{"formula": "otherwise H-terminated Si(001)-(2×1)", "case": "reaction Si2H5* → SiH* + SiH4(g) (elimination from an adsorbed fragment; the group's SiH3 leaves with one of its own H atoms) at the two atoms of one dimer (Si-Si2H5 and Si-H), 2.36 nm² slab cell", "xc": "transition-state theory on HSE06-D3(BJ)//r2SCAN+rVV10", "remark": "not checked against measurements; the products lie above the transition state", "log10 of k in 1/s for the activated step at a temperature of 400 °C": 0.1, "log10 of k in 1/s for the activated step at a temperature of 600 °C": 3.2, "log10 of k in 1/s for the activated step at a temperature of 800 °C": 5.1, "log10 of k in 1/s for the activated step at a temperature of 1000 °C": 6.4}
{"formula": "SiO2 on the (001) surface of Si0.5Ge0.5 constrained in plane to the silicon lattice", "case": "O atom (bonded to 2 Si at 1.60 to 1.64 Å with an angle of 150°; 3.0 Å from the defect's centre; 4.2 Å into the amorphous SiO2 from the interface) at interstitial H (charge -1; 4.5 Å into the amorphous SiO2 from the interface) in a stack", "xc": "PBEsol ΔSCF on HSE06 geometries", "remark": "atoms' shifts narrowly missed their lab check; one small model of the interface; the alloy is an ordered stand-in", "ΔBE(O 1s) vs. the interior mean of defect-free amorphous SiO2 [eV]": -1.04, "initial-state component of the O 1s binding-energy shift, referenced to the average peak position inside the pristine a-SiO2 [eV]": -0.83, "final-state relaxation component of the oxygen 1s photoemission shift from the average line inside the amorphous SiO2 before the defect is introduced [eV]": -0.21}
{"formula": "rutile TiO2 with 2 Ga for Ti and 1 O vacancy in 8 formula units", "case": "lowest arrangement found, (101) film clamped to the lattice of SnO2, space group P1, the ideal rutile cell's axes, single domain at 0 K and fixed strain", "xc": "PBEsol", "remark": "the same calculation in r2SCAN+rVV10 missed its lab check; for one orientation of the dopants; the cell is polar, so this may be a frozen ferroelectric's response; undoped rutile TiO2 comes out much too soft", "min. principal dielectric constant (static)": 38.5, "median eigenvalue of the static permittivity tensor εs": 52.1, "largest principal static dielectric constant": 88.4}
{"formula": "uncovered (110) face of molybdenum", "case": "O atom (bonded to Mo, and to Mo of the surface) of intact adsorbed MoO2Cl2, surface coverage 0.89 nm⁻²", "xc": "RPBE ΔSCF on r2SCAN+rVV10 geometries", "remark": "its lab check passed, but had no case like this; partly dissociated, with a bond stretched by over 18%; at best metastable, as a reacted form is lower", "O 1s core-electron binding energy (CEBE) from EF on a scale anchored to one measured line [eV]": 529.93}
{"formula": "CaF2", "sg": "Fm-3m", "case": "(110) surface, fluorite-type structure, 15.4 Å slab, relaxed in the 1×1 cell, cut between atomic planes 1.92 Å apart, with Ca and F outermost on both sides, for the F atom 1.95 Å below the outermost atom", "xc": "r²SCAN", "vertical shift from the bulk lattice site (positive towards the vacuum) [angstrom]": -0.02, "displacement parallel to the surface from the ideal bulk site [angstrom]": 0.01, "Bader effective charge Q [e]": -0.84, "closest F-Ca contact [angstrom]": 2.245}
{"formula": "gas-phase dissociative electron attachment e⁻ + Rh(PMe3) → Rh⁻ + PMe3", "xc": "ωB97M-V//ωB97X-D3(BJ)", "remark": "not checked against measurements; an atom's spin-orbit lowering may be too small", "thermochemical reaction threshold ΔE(0 K) [eV]": 1.22}
{"formula": "zinc-blende indium phosphide", "case": "Li at an interstitial site, defects of charge +1 at 1×10²⁰ cm⁻³, 300 K, single-mode relaxation time approximation, no scattering by free electrons or holes", "xc": "PBEsol (partly with r2SCAN force constants) + T-matrix and Boltzmann transport", "remark": "the same calculation in r2SCAN missed its lab check on dopants that give free carriers; the defect's scattering is probably a little low", "vibrational frequency below which modes carry 50% of the phonon heat flux [THz]": 1.3, "phonon mean free path (MFP) at which cumulative κ reaches 50% of the total [nm]": 630}
{"formula": "AlN(10-10), with one OH on each top Al and one H on each top N", "case": "band of the Al-O stretch of OH bonded to Al (one mode per cell), 0.9 nm² cell", "xc": "PBEsol", "average length of the bonds undergoing the stretching vibration [angstrom]": 1.749}